DFT results

* Ca2 Ge1 N4 Si3 Sr2 in No. 6: PET-OMat-S (machine-learned potential) volume 16.7 Å³ per atom
* La3 Ni1 Sn1(10-10) slab in No. 194, film thickness 12.8 Å: DFT-r2SCAN work function Φ 3.04 eV
* Fe2CoNi in Pmmm, (110) surface, 8.1 Å film: DFT-PBEsol work function Φ 5.02 eV
* Cr1 N3 Ti2 in No. 12, substitutional Bi on the Ti site (site 2 of 3), 8.33% Bi doping: DFT-r2SCAN (remark: doubtful) unit cell dimension a 13.07 angstrom, b 3.036 angstrom, unit cell dimension c 6.002 angstrom, average bond length at the dopant site (6 nearest neighbors) 2.282 angstrom, ΔV_atom/V_atom 4.435 %
* Br1 Cl2 Cs2 I1 Pb1 in No. 42: DD-r²SCANH computed energy band gap 4.49 eV
* Ag1 K2 Li3 O8 V2 in No. 81: LAK conduction-band effective mass 1.99 m0
* Al1 Cr2 Mn3 in No. 123, substitutional vanadium on the Cr site, on 1 of 8 sublattice sites: DFT-r2SCAN density of states N(E) averaged over approximately EF ± 0.4 eV 0.593 states/eV per atom
* Al1 Cu1, film, in (010) orientation,, ca. 8 Å thick, in the ordered crystal's own setting: HISS work function Φ 4.67 eV
* Cu6 Ga6 Zr1 in No. 12, neutral Ga vacancy (site 2 of 3), 26-atom supercell: DFT-r2SCAN density of states N(E) averaged over approximately EF ± 0.4 eV 0.312 states/eV per atom
* Nb5Se4 in I4/m: WC density of states N(E) averaged over approximately EF ± 0.4 eV 0.550 states/eV per atom
* V2AlC MAX phase in P63/mmc, Si substituting for V, 1 in 16: optPBE-vdW density of states N(E) averaged over approximately EF ± 0.4 eV 0.584 states/eV per atom
* CaCoF5 in C2/c, neutral F vacancy (site 3 of 3), 28-atom cell: DFT-HSE06 (remark: not the ground state; doubtful: the result may owe much to the strain of another method's geometry) computed widest DOS gap near the Fermi level EF 0.966 eV, computed E_LUMO − E_HOMO 0.733 eV
* CoIn6 in P4/mmm, Zn substituting for In (site 1 of 3), 1 in 24: DFT-HSE06 (remark: doubtful: it includes the strain energy of another functional's geometry) ΔE_sub 0.15 eV
* γ-titanium aluminide, substitutional Fe on the Al site, 6.25% Fe doping: r²SCAN+rVV10 (remark: doubtful: the cells may be in different spin or electronic states, so their differences needn't come from the stated change) density of states N(E) averaged over approximately EF ± 0.4 eV 0.792 states/eV per atom
* O5 Ru1 W1(100) slab in No. 51, film thickness 3.8 Å: DFT-HSE06 (remark: doubtful) density of states N(E) averaged over approximately EF ± 0.2 eV 0.329 states/eV per atom
* Mo3 Si2 V3 in No. 155, substitutional Sb on the Si site, on 1 of 8 sublattice sites: BEEF-vdW ΔE_sub 1.58 eV